We ran rSCAN on monoclinic GeSi3C3Sn (Pm, monoclinic) and found that its calculated band gap E_g is 0.00 eV.
We ran PBE0@PBE on α-B (R-3m) (+3% uniaxial strain along [1-100]) and found that its calculated band gap E_g is 2.67 eV. Measurements on unstrained B (phase not stated) find a band gap of 1.55 eV (298 K).